Calculations on (benzene)(1,3-cyclohexadiene)ruthenium adsorbed on a full inhibitor layer of (dimethylamino)trimethylsilane (bound by SiMe3(NMe2) + H* → SiC3H9* + C2H7N; 2.8 per nm²), less one molecule per cell, on amorphous SiO2 with 4.1 OH per nm² (1.45 nm² cell) with r2SCAN+rVV10 (remark: not checked against measurements; one patch of a glass that a learned potential made; the slab has a lower form) yield a molecular adsorption energy (negative if bound) of -0.71 eV.

With optB88-vdW//r2SCAN+rVV10, we obtain for AsH3 adsorbed on bare Si(100) slab with buckled Si–Si dimers in p(2×2) periodicity (1.18 nm² cell) (remark: not checked against measurements) a molecular adsorption energy (negative if bound) of -0.87 eV.

Calculations on bis(cyclopentadienyl)ruthenium adsorbed on a full inhibitor layer of butanethiol (bound by BuSH → C4H9S* + ½ H2; 6.1 per nm²) on Cu(111) (clean surface) (1.48 nm² cell) with rev-vdW-DF2//r2SCAN+rVV10 (remark: not checked against measurements) yield a molecular adsorption energy (negative if bound) of -0.36 eV.

Calculations on MoOF4 adsorbed on a full inhibitor layer of acetic acid (bound by AcOH → C2H3O2* + ½ H2; 5.6 per nm²) on clean TiN(100) surface (1.78 nm² cell) with rev-vdW-DF2//r2SCAN+rVV10 (remark: not checked against measurements; its electronic state is in doubt; the adsorbed precursor is ionized, so this holds only at about one per cell) yield a molecular adsorption energy (negative if bound) of -1.07 eV.

Calculations on MoCl5 adsorbed on a full inhibitor layer of butylphosphonic acid (bound by BuPO3H2 + OH* → PC4H10O3* + H2O; 3.3 per nm²) on amorphous HfO2 with 6.7 OH per nm² (1.19 nm² cell) with HSE06-D3(BJ)//r2SCAN+rVV10 (remark: not checked against measurements; one patch of a glass that a learned potential made; the adsorbed precursor has a lower state, perhaps behind a barrier) yield a molecular adsorption energy (negative if bound) of -0.70 eV.

With r2SCAN+rVV10, we obtain for tricarbonyl(1,3-cyclohexadiene)ruthenium adsorbed on a full inhibitor layer of acetic acid (bound by AcOH → C2H3O2* + ½ H2; 7.6 per nm²) on Ru(0001) (clean surface) (1.57 nm² cell) (remark: not checked against measurements) a molecular adsorption energy (negative if bound) of -0.46 eV.

Calculations on MoCl5 adsorbed on a full inhibitor layer of butanethiol (bound by BuSH → C4H9S* + ½ H2; 5.9 per nm²) on bare Mo(110) (1.54 nm² cell) with r2SCAN+rVV10 (remark: not checked against measurements; it binds more strongly between the inhibitors; the adsorbed precursor is ionized, so this holds only at about one per cell) yield a molecular adsorption energy (negative if bound) of -1.75 eV.

With rev-vdW-DF2//r2SCAN+rVV10, we obtain for HfCl4 adsorbed on a full inhibitor layer of butylphosphonic acid (bound by BuPO3H2 → PC4H10O3* + ½ H2; 5.4 per nm²) on W(110) (clean surface) (1.48 nm² cell) (remark: not checked against measurements; the reference layer relaxed to a lower form) a molecular adsorption energy (negative if bound) of -0.40 eV.

With r2SCAN+rVV10, we obtain for H2 adsorbed on a-Al2O3 (7.2 OH/nm²) after the reaction O-H* + Ru(EtCp)2 → O-Ru(EtCp)* + EtCpH (1.11 nm² cell) (remark: not checked against measurements; one patch of a glass that a learned potential made; the adsorbed molecule has a nearly broken bond; the slab has a lower form) a molecular adsorption energy (negative if bound) of -0.22 eV.

Calculations on MoOF4 adsorbed on amorphous MoO3 with 4.1 OH per nm² (a model of molybdenum's native oxide) (1.46 nm² cell) with HSE06-D3(BJ)//r2SCAN+rVV10 (remark: not checked against measurements; one patch of a glass that a learned potential made) yield a molecular adsorption energy (negative if bound) of -0.85 eV.

With ωB97M-V//r2SCAN+rVV10, we obtain for tricarbonyl(trimethylenemethane)ruthenium adsorbed on a full inhibitor layer of (dimethylamino)trimethylsilane (bound by SiMe3(NMe2) + H* → SiC3H9* + C2H7N; 3.9 per nm²), less one molecule per cell, on amorphous Ta2O5 surface bearing 4.7 OH groups per nm² (1.27 nm² cell) (remark: not checked against measurements; one patch of a glass that a learned potential made; the slab has a lower form) a molecular adsorption energy (negative if bound) of -0.52 eV.

With rev-vdW-DF2//r2SCAN+rVV10, we obtain for tetrakis(dimethylamido)zirconium adsorbed on a full inhibitor layer of acetic acid (bound by AcOH + OH* → C2H3O2* + H2O; 4.5 per nm²), less one molecule per cell, on hydroxylated m-ZrO2(-111), bridging OH coverage 4.5 nm⁻² (1.33 nm² cell) (remark: not checked against measurements) a molecular adsorption energy (negative if bound) of -0.83 eV.

Calculations on bis(ethylcyclopentadienyl)ruthenium adsorbed on a full inhibitor layer of benzotriazole (bound by benzotriazole + NH2* → C6H4N3* + NH3; 3.4 per nm²), less one molecule per cell, on amorphous Si3N4, surface groups: 4.3 NH2/nm² + 4.3 NH/nm² (1.16 nm² cell) with HSE06-D3(BJ)//r2SCAN+rVV10 (remark: not checked against measurements; one patch of a glass that a learned potential made; the slab has a lower form) yield a molecular adsorption energy (negative if bound) of -1.12 eV.